DFT (r2SCAN) gives tantalum aluminum carbide (Ta₂AlC) [P6₃/mmc, hexagonal] a mean Bader charge on tantalum of 0.97 e, a mean Bader charge on aluminum of -0.05 e and a mean Bader charge on carbon of -1.90 e.
PBEsol on rescaled r²SCAN geometries predicts that one H atom captured by the Pt monovacancy in PtAl₂ intermetallic [Fm3̄m, cubic] (H coordinated by 2 Al, vacancy formation energy included, H referenced to H₂ gas and removed Pt to elemental Pt) (remark: not checked against measurements) has a dissolution energy neglecting zero-point vibrations of 3.55 eV and a ZPE-corrected solution energy (ZPE from r2SCAN) of 3.58 eV.
HSE06 on r²SCAN geometries gives an O atom (neighbours Ga at 1.85 Å (which has 4 O), Ga at 1.90 Å (4 O), In at 2.08 Å (5 O); 2.53 Å from the defect) at an O vacancy holding one H (charge +1; as H on metal; the missing O was bonded to 1 In and 2 Ga; nearest metals Ga at 1.5 Å, Ga at 2.0 Å, In at 2.5 Å, In at 3.2 Å and Ga at 3.6 Å) in amorphous phase of InGaZnO₄ (3 K/ps quench) (remark: such values missed their lab check; a learned potential made the glass; includes a lasting rearrangement of the glass) a ¹⁷O C_Q of 6.49 MHz and an EFG tensor asymmetry of 0.73.
HSE06 (partly with r²SCAN force constants) + T-matrix and Boltzmann transport predicts that a Ta(Si) center in Si-I (1×10²⁰ cm⁻³ defects in the +1 charge state, Ta displaced from the lattice site on relaxation, without phonon–carrier scattering) (remark: the same calculation in r2SCAN missed its lab check on dopants that give free carriers; from a small supercell, whose images affect the defect strongly) has an average defect scattering rate of 1 THz phonons from the force-constant difference alone of 0.23 ns⁻¹, an average defect scattering rate of 1.5 THz phonons from the force-constant difference alone of 1.3 ns⁻¹, an average defect scattering rate of 2 THz phonons from the force-constant difference alone of 5.3 ns⁻¹, an average defect scattering rate of 3 THz phonons from the force-constant difference alone of 80 ns⁻¹, an average defect scattering rate of 4 THz phonons from the force-constant difference alone of 140 ns⁻¹ and an average defect scattering rate of 6 THz phonons from the force-constant difference alone of 110 ns⁻¹.
transition-state theory on optB88-vdW//r²SCAN+rVV10 gives the reaction O-H* + HfCl4 → O-HfCl3* + HCl at a full inhibitor layer of acetic acid (bound by AcOH + OH* → C2H3O2* + H2O; 5.4 per nm²), less one molecule per cell, on amorphous Al₂O₃ with 7.2 OH/nm² (10 Pa gas pressure, 1.11 nm² cell) (remark: not checked against measurements; one patch of a glass that a learned potential made; the reference layer relaxed to a lower form; the slab has a lower form; with estimated vibrations) an activation energy of the reaction from the adsorbed state, from the local Arrhenius slope at 250 °C of 1.84 eV, a lg(k/s⁻¹) for the reaction starting from the adsorbed state, 250 °C of -4.6 and a log10 of the reaction probability per impingement at T = 250 °C of -6.4.
DFT (r2SCAN) predicts that wurtzite GaN with Lu on 16.7% of the cation sites ((0001) film at 0% biaxial strain, one quasi-random Ga40Lu8N48 cell, single domain) (remark: not checked against measurements) has a stress-form piezoelectric constant (e33) of 1.19 C/m2, a stress-form piezoelectric constant (e31) of -0.48 C/m2, a stress-form piezoelectric constant (e15) of -0.28 C/m2 and an effective e31 of a clamped film of -0.94 C/m2.
r²SCAN+rVV10 gives AlN(0001), with NH2 on three in four of the top Al atoms and NH3 on the rest, after adsorbing 8.0 HF per nm² (1.00 nm² cell) (remark: the polar slab has an unscreened field) a valence-band maximum (VBM) of the upper half-slab on the absolute vacuum scale of -5.63 eV and a lowest unoccupied eigenvalue of the upper half of the slab, aligned to the vacuum level of -1.29 eV.
RPBE//rev-vdW-DF2 predicts that *CHCHCHCO + *O → *CCHCHCO + *OH on Rh(111) has an activation barrier from reactants adsorbed at infinite separation of 1.33 eV.
HSE06 ΔSCF on r²SCAN geometries gives an Au(Zn) center in wurtzite ZnO (charge -1, atom: O with 3 Zn at 1.90 to 1.91 Å, 2.7 Å from the defect) (remark: such values missed their lab check) a change in oxygen 1s binding energy from its perfect-crystal value of -1.36 eV.
DFT (r2SCAN) gives an O atom (bonded to 3 Ga; 3.68 Å from the defect) at an O vacancy holding one H (charge +1; as H on metal; the missing O was bonded to 3 Ga; nearest metals Ga at 1.8 Å, Ga at 1.9 Å, Ga at 2.4 Å, Ga at 3.3 Å and Ga at 3.6 Å) in amorphous form of Ga₂O₃ (remark: not checked against measurements; a learned potential made the glass; without the cell's charged background, about 0.2 eV higher per unit of positive charge; with the core hole its sign may differ) an initial-state O 1s core-level shift (CLS) from the mean O binding energy in the defect-free film of -0.45 eV and an initial-state ΔBE(O 1s) vs. the same atom without the defect of 0.01 eV.
r²SCAN+rVV10//rev-vdW-DF2 gives CH₃N(CH)CH₃* → CH₃N(C)CH₃* + H* on Al/Co-terminated CoAl(110) (remark: not checked against measurements; the slab's lower magnetic state isn't used) a reaction energy with each species adsorbed separately of -1.36 eV.
r²SCAN+rVV10 predicts that SiH2I2 adsorbed on a full inhibitor layer of aniline (bound by aniline → C6H6N* + ½ H2; 5.4 per nm²) on bare (111) face of copper (1.48 nm² surface unit cell) has a d_min(I_molecule–H_inhibitor) of 3.20 Å, an elevation of the precursor's Si above the highest non-hydrogen atom of the undisturbed layer of 3.0 Å and a net Bader charge on the adsorbed molecule of 0.01 e.
RPBE//rev-vdW-DF2 predicts that the reaction CCCC* → CCC* + C* on Al/Ir-terminated IrAl(110) has a barrier height from the adsorbed reactant to the transition state of 2.39 eV.
DD-RSH-CAM predicts that a Bᵢ center in gallium aluminum nitride (GaAl₇N₈) [Cm, monoclinic] (alloy with an ordered atomic arrangement) (remark: a lower state may be missing; this method missed its lab check on levels) has a ZPL (h⁺ capture at q = +2) of 3.03 eV, a Franck–Condon shift for hole capture at charge +2 of 1.43 eV, a mean phonon energy ħω for hole capture at q = +2 of 88 meV, a S (Huang–Rhys, lower bound) for h⁺ capture at q = +2 of 16.3, a classical barrier for nonradiative hole capture in charge state +2 of 0.44 eV and an E_em (radiative h⁺ capture, initial charge +2) of 1.60 eV.
rev-vdW-DF2 predicts that cyclo[C(C(C)₂)CCC(CH₃)(O)CHCH](ads) on Ru(101̄1) has a q_Bader(ads) of -2.20 e, a work function change upon adsorption at one adsorbate per 1.59 nm² of -0.39 eV and a maximum harmonic vibrational wavenumber of the adsorbate of 3025 1/cm.
DFT (r2SCAN) predicts that interstitial oxygen in amorphous indium gallium oxide (In:Ga = 1:5) (q = -1, d(O–Ga) = 1.88, 1.89, 2.00 Å) (remark: a learned potential made the glass) has a net Bader charge of that oxygen atom of -1.28 e.